Calculated properties

Ca substituting for Ga at the 180° domain wall on (21-30) in wurtzite GaN, IDB* inversion domain boundary, kinks every 2½ unit cells, wall step by motion of these kinks, defect charge -1, 1 defect per 87 Å² of wall by r²SCAN+rVV10 => shortest bond of Ca (at its best place at the wall) 2.20 Å, Bader charge of Ca (at its best place at the wall) 1.44 e, shortest bond of Ca (in its preferred domain) 2.22 Å, Bader charge of Ca (in its preferred domain) 1.44 e